Simulation summary

formula; space group; system; method; remark; formation energy ΔE_f with the Fermi level at the center of the bandgap [eV]
B2AsP; #115; C on the As site, at the chemical potential limit most favorable to the defect; r²SCAN with HSE06 band edges; -; 1.37
silver tetrathiophosphate (Ag3PS4); #31; vacancy on the S sublattice, Wyckoff site 4b, x = 0.22, y = 0.66, z = 0.57, growth conditions minimizing the defect formation energy; r²SCAN with HSE06 band edges; further charges may be stable; 1.23
KCa4(BO3)3; Ama2; Ba on K's site, in the growth that favours it most; r²SCAN with HSE06 band edges; -; -0.10
Zn2SeS; #115; Ce on the Zn site, at the chemical potential limit most favorable to the defect; r²SCAN with HSE06 band edges; -; 1.63
CdSbS2Cl; #62; Cd on the Sb site, at the chemical potential limit most favorable to the defect; r²SCAN with HSE06 band edges; further charges may be stable; 0.55
C17H15N3O4S; #2; F on the O site, 2i site at (0.48, 0.56, 0.74), in equilibrium with the host's decomposition products; r²SCAN+rVV10 with HSE06 band edges; -; 1.50
Ta2FePtSn2; #122; interstitial H, at the chemical potential limit most favorable to the defect; r²SCAN with HSE06 band edges; -; 1.09
Sc2Se2S; #12; Zr on the Sc site, Wyckoff site 4g, x = 0, y = 0.34, z = 0, growth conditions minimizing the defect's E_form; r²SCAN with HSE06 band edges; -; -0.37
4H-tin(IV) sulfide; -; F on the S site, 2b position, (x, y, z) = (1/3, 2/3, 0.38), growth chemical potentials giving the defect its lowest E_form; r²SCAN+rVV10 with HSE06 band edges; further charges may be stable; 0.09
Ag2HgSiS4; #31; Ag on the Hg site, at the chemical potential limit most favorable to the defect; r²SCAN with HSE06 band edges; -; -0.13
Ag3VSe3S; R3m; interstitial H, in the growth that favours it most; r²SCAN+rVV10 with HSE06 band edges; further charges may be stable; 1.23
Sr2Si2Se5; P21/c; Sb on Se's site, site 4e at 0.09 0.08 0.94, in the growth that favours it most; r²SCAN+rVV10 with HSE06 band edges; -; 1.23
β-silicon nitride; #176; Ir on the Si site, at the chemical potential limit most favorable to the defect; r²SCAN with HSE06 band edges; -; 6.50
NaBr·2H2O; #14; vacancy on the O sublattice, at (0.21, 0.69, 0.83), Wyckoff 4e, for the growth condition that minimizes the defect's E_f; r²SCAN+rVV10 with HSE06 band edges; further charges may be stable; 1.70
ZB gallium(III) arsenide; -; W on the Ga site, at the chemical potential limit most favorable to the defect; r²SCAN with HSE06 band edges; -; 2.67
Be2TeSe; #122; N on the Se site, at the chemical potential limit most favorable to the defect; r²SCAN with HSE06 band edges; -; 1.23
Y6WO12; #148; O self-interstitial, at the chemical potential limit most favorable to the defect; r²SCAN with HSE06 band edges; -; 1.59
Li2CdSnS4; Pmn21; S vacancy, site 2a at 0 0.68 0.63, in the growth that favours it most; r²SCAN with HSE06 band edges; further charges may be stable; 1.08
ScGeSbO6; #102; Si on the Sb site, at the chemical potential limit most favorable to the defect; r²SCAN with HSE06 band edges; further charges may be stable; 2.28
BiSnSbO6; #149; interstitial H, at the chemical potential limit most favorable to the defect; r²SCAN with HSE06 band edges; -; 0.20
Ga2GeO5; #58; vacancy on the O sublattice, Wyckoff site 4g, x = 0.07, y = 0.14, z = 0, growth conditions minimizing the defect's E_form; r²SCAN with HSE06 band edges; "further charges may be stable; The perfect crystal gains by a distortion that a defect or a carrier set off in another calculation, so it is probably unstable at 0 K, and these numbers are for the undistorted form"; 0.36
CaGe4O9; #5; La on the Ca site, at the chemical potential limit most favorable to the defect; r²SCAN with HSE06 band edges; -; -1.06
HfSe3; P21/m; Br on Se's site, site 2e at 0.74 0.25 0.45, in the growth that favours it most; r²SCAN+rVV10 with HSE06 band edges; -; 0.89
antimony thiophosphate (SbPS4); #2; F on the S site, Wyckoff position 2i (0.24, 0.63, 0.66), at the chemical potential limit that most favours the defect; r²SCAN+rVV10 with HSE06 band edges; -; 0.72
orthorhombic copper cadmium germanium selenide; -; Co on the Cu site, at the chemical potential limit most favorable to the defect; r²SCAN with HSE06 band edges; -; 0.54
Ag2HgSnTe3S; Cm; Fe on Sn's site, in the growth that favours it most; r²SCAN+rVV10 with HSE06 band edges; further charges may be stable; 1.08
kesterite Ag2ZnGeS4; -; Ag on the Zn site, at the chemical potential limit most favorable to the defect; r²SCAN with HSE06 band edges; further charges may be stable; 0.12
Ba2MgBi2; #36; vanadium on the Mg site, at the chemical potential limit most favorable to the defect; r²SCAN+rVV10 with HSE06 band edges; -; 1.05
2H-molybdenum diselenide; -; O on the Se site, at the chemical potential limit most favorable to the defect; r²SCAN+rVV10 with HSE06 band edges; The perfect crystal gains by a distortion that a defect or a carrier set off in another calculation, so it is probably unstable at 0 K, and these numbers are for the undistorted form; 0.65
SrSbS2F; #2; S on the F site, Wyckoff position 2i (0.0, 0.25, 1.0), at the chemical potential limit that most favours the defect; r²SCAN+rVV10 with HSE06 band edges; further charges may be stable; 2.21
delafossite CuAlO2; R-3m; interstitial Cu, in the growth that favours it most; r²SCAN with HSE06 band edges; -; 3.64
wurtzite cadmium selenide; -; Se on the Cd site, at the chemical potential limit most favorable to the defect; r²SCAN+rVV10 with HSE06 band edges; further charges may be stable; 1.47